At the N12 level, orthorhombic GeTe₂ (germanium ditelluride) [Pbcn] shows a formation energy from the elements of 0.05 eV per atom. According to rVV10, monoclinic ZrTiTe₄Br₄ [C2] has a formation energy from the elements of -0.96 eV per atom. According to PET-OMat-S (machine-learned potential), orthorhombic Ca₂Bi₃ [Immm] has a formation energy from the elements of -0.60 eV per atom. At the HSE level, tetragonal TiW₃ [P4/nmm] shows a formation energy from the elements of 0.02 eV per atom. At the HSE level, LiLuS2 [R-3m] (remark: doubtful: it includes the strain energy of another functional's geometry) shows a formation energy from the elements of -2.01 eV per atom. According to PET-OMat-S (machine-learned potential), orthorhombic Sc₂Cu₃RhSi₄ [C222] has a formation energy from the elements of -0.62 eV per atom. According to HSE, cubic CuIn₄ [Pm3̄m] (remark: doubtful: it includes the strain energy of another functional's geometry) has a formation energy from the elements of 0.12 eV per atom. At the r²SCAN level, monoclinic BaScAuTe₃ [P2₁/m] shows a formation energy from the elements of -1.33 eV per atom. According to SOGGA, trigonal Ga₂InN₂As [P3m1] has a formation energy from the elements of -0.07 eV per atom. At the TM level, tetragonal Pt₄Ni₆LiAu [I4/mmm] (remark: doubtful: it includes the strain energy of another functional's geometry) shows a formation energy from the elements of -0.07 eV per atom. According to GGA-PBEsol, Zr3TaC [Pm-3m] has a formation energy from the elements of -0.18 eV per atom. At the HSE level, tetragonal V₈Ir [I4/mmm] shows a formation energy from the elements of -0.30 eV per atom. According to MS0, rhombohedral Sc₂SnTe [R3m] has a formation energy from the elements of -0.87 eV per atom. At the GGA-PBEsol level, cubic Rb₄H₃I [Pm3̄m] shows a formation energy from the elements of -0.43 eV per atom. At the PET-OMAD-S (machine-learned potential) level, Rh5Mg [Cmmm] shows a formation energy from the elements of -0.12 eV per atom. At the HSE level, trigonal GaB₂NP₂ [P3m1] (remark: doubtful: it includes the strain energy of another functional's geometry) shows a formation energy from the elements of -0.50 eV per atom. According to PET-OMAD-S (machine-learned potential), monoclinic Zn₃STeSe [Cc] has a formation energy from the elements of -0.61 eV per atom. According to r²SCAN, hexagonal LiBeAs [P6₃mc] has a formation energy from the elements of -0.57 eV per atom. At the r²SCAN level, triclinic Rb₂ScInIBr₅ [P1] shows a formation energy from the elements of -1.81 eV per atom. At the MS2 level, trigonal Ru₂Ni [P3̄m1] shows a formation energy from the elements of 0.18 eV per atom. According to PBEsol+D3(BJ), trigonal CsLiSnBr₆ [P312] has a formation energy from the elements of -1.40 eV per atom. At the N12 level, tetragonal BeCd₃Se₄ [I4̄2m] shows a formation energy from the elements of -0.54 eV per atom. At the LDA level, orthorhombic PdCuS₂ [Pmna] (remark: doubtful: it includes the strain energy of another functional's geometry) shows a formation energy from the elements of -0.35 eV per atom. At the HSE level, orthorhombic In₄PNSb₂ [Amm2] shows a formation energy from the elements of 0.07 eV per atom.